Simulation summary

| Compound | Symmetry | Theory | Enthalpy of formation [eV/atom] |
|---|---|---|---|
| V3AuO9 | C2/c, no. 15 | r²SCAN | -1.98 |
| Ni7P4 | P-6m2, no. 187 | r²SCAN | -0.42 |
| Cu2Ir3 | R-3m, no. 166 | r²SCAN | 0.07 |
| OsRb2F8 | Imm2, no. 44 | r²SCAN | -2.35 |